DFT results

MS-B86bl gives tetragonal Fe4RuV5 (space group #123) (remark: doubtful: it includes the strain energy of another functional's geometry) a formation energy from the elements of -0.18 eV/atom.